| Crystal | Space group | Theory | CIELAB lightness L* | Colour parameter a* | CIELAB b* | C* (CIELAB color) |
|---|---|---|---|---|---|---|
| Zr3GaAl3 | No. 12 | r2SCAN | 74 | 0.00 | 2 | 2 |
| Mg2Ag9Zn | No. 123 | r2SCAN | 94 | -2 | 27 | 27 |
| Sc4HfRu | No. 123 | r2SCAN | 73 | 5 | 0.00 | 5 |
| ScMgAu4Al2 | R-3m | r2SCAN | 84 | 3 | 4 | 4 |
| Ta5Sn2Si | No. 140 | r2SCAN | 78 | 0.00 | 4 | 4 |
| Pd6Sb2Se | No. 189 | r2SCAN | 79 | -4 | 12 | 12 |
| SrCaCuSi3 | Fmmm | r2SCAN | 69 | -1 | -5 | 5 |
| ThHfCo2H6 | No. 166 | r2SCAN | 68 | -2 | 0.00 | 2 |
| SrAg2Zn2 | No. 129 | r2SCAN | 91 | -1 | 2 | 2 |
| La3IrAu | No. 63 | r2SCAN | 78 | 3 | 23 | 23 |
| SrZn2GaGe | No. 44 | r2SCAN | 79 | -4 | -4 | 6 |
| LaCo6Si6 | P6/mmm | r2SCAN | 70 | -3 | -4 | 5 |
| Pd3SnSb2 | No. 11 | r2SCAN | 82 | 1 | 5 | 5 |
| ZrSnSb | No. 70 | r2SCAN | 78 | 0.00 | 0.00 | 0.00 |
| Sr2Pd3CuGe4 | No. 115 | r2SCAN | 85 | -4 | 20 | 20 |
| Sc3Mg7 | C2/m | r2SCAN | 82 | 1 | 1 | 2 |
| LiPtBi2 | No. 164 | r2SCAN | 84 | -2 | 5 | 5 |
| ZrTa2NbB4 | No. 25 | r2SCAN | 75 | 2 | 3 | 4 |
| Sn4SbSe3 | I4/mmm | r2SCAN+rVV10 | 84 | -1 | -3 | 3 |
| FeGa4Al | No. 140 | r2SCAN | 83 | 0.00 | 0.00 | 0.00 |
| CaNbO3 | R3c | r2SCAN | 36 | 50 | 13 | 52 |
| Ti2VFe3 | P4/mmm | r2SCAN | 75 | 2 | 1 | 2 |
| Y2PtGe | No. 11 | r2SCAN | 77 | -3 | 10 | 11 |
| Ca2AuN | No. 63 | r2SCAN | 72 | 1 | -1 | 1 |